Computed values

When BaHfAs2O8 (C2/m) (at 4 GPa) is calculated with DFT (r2SCAN), the lowest optical phonon frequency at Γ (imaginary shown as negative) is 43.14 1/cm, the ε∞ (isotropic average) is 3.176 and the static refractive index n(0) averaged over directions is 1.782.

When monoclinic barium zinc antimonide Ba3Zn2Sb4 (C2/m, No. 12) is calculated with MACE-MPA-0 (machine-learned potential), the lowest optical phonon frequency at Γ (imaginary shown as negative) is 40.92 1/cm.

When rhombohedral MgCd4S2Se3 (R3m, No. 160) is calculated with DFT (r2SCAN), the lowest optical phonon frequency at Γ (imaginary shown as negative) is 25.42 1/cm.

When zinc-blende ZnS (F-43m) (+1.6% biaxial strain in the (110) plane, other dimensions held) is calculated with DFT-PBEsol, the lowest optical phonon frequency at Γ (imaginary shown as negative) is 260.7 1/cm.

We ran DFT-PBEsol on monoclinic CsHSe3 (P21, No. 4) and found that its lowest optical phonon frequency at Γ (imaginary shown as negative) is 17.19 1/cm, its ε∞ (isotropic average) is 5.154 and its static refractive index n(0) averaged over directions is 2.270.

We ran DFT (r2SCAN) on rhombohedral magnesium cadmium mercury telluride MgCd2Hg2Te5 (R3m, No. 160) (+2% biaxial strain parallel to (0001), zero out-of-plane strain) and found that its lowest optical phonon frequency at Γ (imaginary shown as negative) is 17.19 1/cm.

We ran PET-MAD-S 1.6 (machine-learned potential) on MgScPdIn (F-43m) and found that its lowest optical phonon frequency at Γ (imaginary shown as negative) is 63.01 1/cm.

We ran hybrid DFT (HSE06) on tetragonal Be2SnSiAs4 (I-4, No. 82) ((110) biaxial strain, ε = +1.6%) and found that its lowest optical phonon frequency at Γ (imaginary shown as negative) is 102.4 1/cm.

When tetragonal CuTl2PS2 (I-4m2, No. 119) is calculated with DFT-PBEsol (remark: metallic, and in good metals electrons carry most of the heat; the lattice part leaves out scattering by electrons, so may be too high), the lowest optical phonon frequency at Γ (imaginary shown as negative) is 31.47 1/cm, the average κL at 300 K is 5.016 W/(m·K), the κph(300 K) perpendicular to the c axis is 6.032 W/(m·K) and the isotropic average of the lattice thermal conductivity tensor at 300 K in the absence of isotopic disorder is 5.040 W/(m·K).

We ran rVV10 on orthorhombic WOF3 (Cmcm, No. 63) and found that its lowest optical phonon frequency at Γ (imaginary shown as negative) is 80.01 1/cm.

We ran hybrid DFT (HSE06) on AlB2-type MgB2 (remark: doubtful: the k-mesh, or the interpolation on it, may be too coarse) and found that its lowest optical phonon frequency at Γ (imaginary shown as negative) is 331.3 1/cm.

We ran rVV10 on hexagonal BP (P-6m2, No. 187) (uniaxial strain ε = -3% along [1-100]) and found that its lowest optical phonon frequency at Γ (imaginary shown as negative) is 35.83 1/cm.